r²SCAN+rVV10 run on Pd2Pt3 in C2/m, monoclinic (remark: doubtful) finished: DOS within ~0.4 eV of E_F = 1.429 states/eV per atom